Calculated properties

At the r²SCAN+rVV10 level, MoF6 adsorbed on GaN(0001), with OH on three in four of the top Ga atoms and H2O on the rest (coverage 0.95 per nm², intact) (remark: partly dissociated, with a bond stretched by over 18%; the slab has an unscreened polarization field; the surface is metastable, as it has a lower form; at best metastable, as a reacted form is lower in r2SCAN+rVV10; a bond of the surface opens) shows a deformation energy of the surface of 3.82 eV, a deformation energy of the adsorbate of 4.05 eV, an adsorbate-slab interaction energy, excluding deformation energies of -9.34 eV and a non-local van der Waals contribution to the adsorption energy of -0.49 eV.
According to HSE06 on r²SCAN+rVV10 geometries, the (010) 180° domain wall in orthorhombic Pca21 HfO$_{2}$ (Pbca-like wall (tetragonal mode reversed, polar layers in register), ε$_{a}$ = 0%, ε$_{b}$ = +1.5%) (remark: not checked against measurements) has a domain wall energy of -6.8 mJ/m².
At the DD-r²SCAN level, a vanadium substitutional on Al in rhombohedral lanthanum aluminium oxide (lowest-energy structure taken separately for each charge) (remark: rough, as the host's stress is far from linear; not checked against measurements) shows a relaxation volume in charge state +2 with the Fermi level at the valence band maximum of 2.3 Å3, a ΔV$_{rel}$ (q = +2, E$_{F}$ = E$_{C}$) of -0.4 Å3, a change in formation energy per unit tensile biaxial strain in the (001) plane for charge state +2 with the Fermi level at the valence band maximum of -43 meV/% and a rate of change of formation energy with axial tensile strain, stress applied along [100] only, charge +2, electron chemical potential at the valence band maximum of -10 meV/%.
At the r²SCAN level, ZrAl3 (I4/mmm) (D023 structure, in tension along [100], other stresses relaxed) (remark: not checked against measurements; approximate; only a few wavevectors were tested) shows an ideal strength (true stress, limited by phonon instability) of 18.8 GPa and a relative elongation ΔL/L$_{0}$ at the first loss of stability of 12.3 %.
At the r²SCAN with a full core hole level, an O atom (neighbours Ga at 1.82 Å (which has 4 O), Zn at 1.98 Å (4 O), In at 2.06 Å (4 O)) in amorphous In-Ga-Zn oxide (In:Ga:Zn = 1:3:6) (defect-free, quenched sample 7, 1 eV broadening, energy scale calibrated to ZnO's measured peak) (remark: not checked against measurements; a learned potential made the glass) shows an O K-edge σ$_{abs}$ at peak 1 of 2 of 0.88 Mb and a X-ray absorption cross-section σ at the 2nd of 2 O K-edge peaks of 1.21 Mb.
According to GGA-PBEsol, the band of the antisymmetric Mo-Cl stretch of Cl bonded to Mo and W (one mode per cell) at the reacting site after the step MoCl5 → MoCl4* + Cl* on pristine W(110) slab (cell area 1.1 nm²) (remark: such values missed their lab check in r2SCAN+rVV10; the product may have lower forms) has a harmonic frequency of 312 1/cm.
At the r²SCAN+rVV10//rev-vdW-DF2 level, the reaction Ru(acac)3* → Ru(CH$_{3}$C(O)CHC(CH$_{2}$)O)(acac)2* + H* on Ru(0001) predosed with 5.7 NH per nm² (1.59 nm² cell, acac: acetylacetonate) (remark: the same calculation in rev-vdW-DF2 missed its lab check on clean surfaces' barriers) shows an activation energy from the adsorbed reactant of 0.14 eV.
At the binary-encounter-Bethe (BEB) theory on G0W0 levels//ωB97X-D3(BJ) level, gaseous Ti(NMe2) (name: (dimethylamido)titanium) (remark: not checked against measurements; a ground state's spin is unsure) shows an electron-impact ionization rate constant (Maxwellian EEDF, T$_{e}$ = 2 eV) of 2.1e-15 m³/s, an electron-impact ionization rate constant (Maxwellian EEDF, T$_{e}$ = 3 eV) of 9.1e-15 m³/s, an electron-impact ionization rate constant (Maxwellian EEDF, T$_{e}$ = 5 eV) of 3.6e-14 m³/s and an electron-impact ionization rate constant (Maxwellian EEDF, T$_{e}$ = 10 eV) of 1.3e-13 m³/s.